We ran SevenNet-l3i5 (machine-learned potential) on Eu4NiPtCu2Al8 [Cm] and found that its volume is 20.3 Å³/atom. We ran rSCAN on HgSnSe [P3m1] (remark: doubtful: it includes the strain energy of another functional's geometry) and found that its energy of formation is -0.24 eV/atom.